At the B3LYP-D4/C-PCM level, TS1 for aqueous H₃PO₄ cleavage of the Ti-N bond in TiF₃-NH₂, a cluster for the oxidised Ti nitride surface (3 further explicit waters, etchant at 1 mol/L, a path on which the metal first binds the new group; at this point: Ti-O forms) shows a Ti-N distance (bond to the leaving group) of 2.154 Å, a magnitude of the imaginary frequency of 43 cm-1, a Ti-O distance (forming bond) of 3.249 Å and an angle between the forming bond and the bond to the leaving group of 63 degrees.
At the B3LYP-D4/C-PCM level, the second transition state in the aqueous cleavage of the Ti-N bond of TiF3-NHTi(OH)3 (a cluster model of the oxidised surface of a nitride of Ti) by HF with H3O⁺ (3 further explicit waters, etchant at 1 mol/L, its parts already together, a path on which the metal first binds the new group; at this point: H transfer) shows a Ti-N distance (bond to the leaving group) of 2.200 Å and a magnitude of the imaginary frequency of 126 cm-1.